Calculated properties

AsSeCl (C2/m, No. 12) (at 3 gigapascals) was studied in optB88-vdW, where its computed smallest direct gap equals 1.302 eV. Ru2Ta (P63/mmc, No. 194) was studied in PET-OMat-S (machine-learned potential), where its shear modulus (Hill average) equals 72.09 GPa, its Young's modulus (Hill average) equals 197.6 GPa, its elastic constant C11 equals 377.6 GPa, its elastic constant C12 equals 260.5 GPa, its elastic constant C13 equals 141.1 GPa and its elastic constant C33 equals 456.2 GPa. VKBrCl5 (Imm2, No. 44) was studied in LDA, where its volume equals 25 Å³ per atom. Within HSE, In4NAs2Sb (P3m1, No. 156) is found to have a density of states within about 0.2 eV of the Fermi level of 0.091 states/eV per atom.